We ran r²SCANh on ZnMg₃Si₃As₆Se (space group R3) and found that its volume per atom is 23.1 Å³/atom.